Calculated properties

Task: estimate the HSEsol result for LaAuAl (space group C2/m).
Answer: electronic density of states near the Fermi level (within about 0.2 eV) 0.460 states/eV per atom, modulus of rigidity (Hill average) 23.09 GPa, E_VRH 61.76 GPa, Poisson's ratio (Voigt–Reuss–Hill average) 0.338, polycrystalline longitudinal elastic wave velocity v_l 3.394 km/s and S-wave velocity of the polycrystalline material 1.681 km/s

Task: estimate the BEEF-vdW result for cubic TiMo3 (space group #225) (+3% isotropic strain within the (111) plane).
Answer: electronic density of states near the Fermi level (within about 0.2 eV) 0.854 states/eV per atom, Fermi-surface average of v_F 5.218 10⁵ m/s, energy difference ΔE with respect to the unstrained lattice 23.25 meV per atom and mean in-plane stress σ_∥ (positive = tensile) 8.300 GPa

Q: What does r2SCAN give for rhombohedral BaCuF6 (space group #166)?
A: The electronic density of states near the Fermi level (within about 0.2 eV) is 0.468 states/eV per atom, the spin polarisation in the vicinity of the Fermi level is 99.58 % and the largest on-site spin moment is 0.609 Bohr magnetons.

Task: estimate the PBEsol result for tetragonal CaZn3In (space group #107).
Answer: electronic density of states near the Fermi level (within about 0.2 eV) 0.419 states/eV per atom

Task: estimate the PBEsol result for Pt3Ag2Cu2 (space group I4mm).
Answer: electronic density of states near the Fermi level (within about 0.2 eV) 0.669 states/eV per atom

Task: estimate the LDA result for hexagonal Ag2Si3 (space group #194).
Answer: electronic density of states near the Fermi level (within about 0.2 eV) 0.358 states/eV per atom

Q: What does LDA give for epsilon1-Cu3Ge (space group Pmmn)?
A: The electronic density of states near the Fermi level (within about 0.2 eV) is 0.267 states/eV per atom.

Task: estimate the r2SCAN result for monoclinic Sc2Nb2Fe2SiGe3 (space group #8) (-0.75% isotropic strain within the (100) plane).
Answer: electronic density of states near the Fermi level (within about 0.2 eV) 0.639 states/eV per atom, energy difference ΔE with respect to the unstrained lattice 1.510 meV per atom and mean in-plane stress σ_∥ (positive = tensile) -2.084 GPa

Task: estimate the r2SCAN result for orthorhombic Sr4PdAu3 (space group #25) (uniaxially strained by -0.75% along [001]) (remark: doubtful).
Answer: electronic density of states near the Fermi level (within about 0.2 eV) 0.467 states/eV per atom

Q: What does PBEsol give for tetragonal MgNi5Al2 (space group #139) (in the unit cell of MgPt5Al2) (remark: doubtful: the average over energy may be far from the value at the Fermi level itself, and can even change the other way)?
A: The electronic density of states near the Fermi level (within about 0.2 eV) is 0.736 states/eV per atom.

Q: What does r²SCAN-L give for cubic HfNbF6 (space group #225) (+1% isotropic strain within the (111) plane)?
A: The electronic density of states near the Fermi level (within about 0.2 eV) is 1.381 states/eV per atom.

Q: What does TPSS give for cubic FeIn4 (space group #229) (remark: doubtful)?
A: The electronic density of states near the Fermi level (within about 0.2 eV) is 0.353 states/eV per atom.